Within PBEsol on HSE06 geometries, the B-P pair ($\mathrm{B_{C}}$–$\mathrm{P_{Si}}$) in 4H-SiC (4H polytype, charge +1, spin 1/2, on the quasi-cubic site of C and the quasi-cubic site of Si, about C1 symmetry, nucleus: Si with 3 C at 1.87 to 1.91 Å and 1 B at 2.00 Å, 2.0 Å from the atom with the most spin) (remark: the isotropic part lacks core polarization) is found to have a ²⁹Si Fermi contact term of -4.26 MHz and a ²⁹Si anisotropic hyperfine parameter b (with A∥ = a + 2b) of -8.40 MHz.